Simulation summary

Crystal; Symmetry; Functional; Remark; Result
ordered Ga0.5Al0.5N; P2/m; PBEsol; -; volume 11.7 Å³ per atom
Lu2SbBi; R-3m; MACE-MPA-0 (machine-learned potential); without LO-TO splitting; highest zone-center phonon 135 cm⁻¹